Simulation summary

When Pr2O2Se [P-3m1] (spin-restricted) is calculated with DFT (PBE), the formation enthalpy is -2.94 eV per atom. When HgInAlTe4 [I-4] is calculated with hybrid DFT (HSE06), the formation enthalpy is -0.47 eV per atom.